{"formula": "monoclinic ZrO₂", "case": "Mo in an interstitial position", "xc": "DFT-r2SCAN", "shortest Mo–O bond length, q = +6 [Å]": 1.83, "shortest Mo–O bond length, q = +5 [Å]": 1.89, "shortest Mo–O bond length, q = +3 [Å]": 2.04, "shortest Mo–O bond length, q = +1 [Å]": 2.10, "shortest Mo–O bond length, q = 0 [Å]": 2.11}